Calculated properties

SnVO4 [I41md], temperature: 300
functional: Boltzmann equation in PET-OMat, on a structure that the potential relaxed and DFT didn't
mean width of the phonons, as a share of their frequency, at 300 K by the Boltzmann equation in a learned potential: 2.41 %
share of the lattice thermal conductivity that is tunnelling between modes at 300 K by the Boltzmann equation in a learned potential: 6.60 %
share of the heat-carrying phonons' scattering that is by four-phonon collisions at 300 K by the Boltzmann equation in a learned potential: 8.0 %
free path beyond which half of the heat is carried at 300 K by the Boltzmann equation in a learned potential: 27.6 nm

Cu2GaS3 [Cc], temperature: 300
functional: Boltzmann equation in PET-MAD, on a structure that the potential relaxed and DFT didn't
mean width of the phonons, as a share of their frequency, at 300 K by the Boltzmann equation in a learned potential: 2.29 %
share of the heat-carrying phonons' scattering that is by four-phonon collisions at 300 K by the Boltzmann equation in a learned potential: 17.3 %
free path beyond which half of the heat is carried at 300 K by the Boltzmann equation in a learned potential: 186.2 nm

AlO3V [R-3], temperature: 300
functional: Boltzmann equation in PET-OMat, on a structure that the potential relaxed and DFT didn't
mean width of the phonons, as a share of their frequency, at 300 K by the Boltzmann equation in a learned potential: 1.15 %
share of the lattice thermal conductivity that is tunnelling between modes at 300 K by the Boltzmann equation in a learned potential: 3.05 %
share of the heat-carrying phonons' scattering that is by four-phonon collisions at 300 K by the Boltzmann equation in a learned potential: 3.3 %
free path beyond which half of the heat is carried at 300 K by the Boltzmann equation in a learned potential: 33.7 nm

Cu3O14V4Zn [P1], temperature: 300
functional: Boltzmann equation in PET-OMat, on a structure that the potential relaxed and DFT didn't
mean width of the phonons, as a share of their frequency, at 300 K by the Boltzmann equation in a learned potential: 5.82 %
share of the lattice thermal conductivity that is tunnelling between modes at 300 K by the Boltzmann equation in a learned potential: 42.25 %
share of the heat-carrying phonons' scattering that is by four-phonon collisions at 300 K by the Boltzmann equation in a learned potential: 26.8 %
free path beyond which half of the heat is carried at 300 K by the Boltzmann equation in a learned potential: 5.9 nm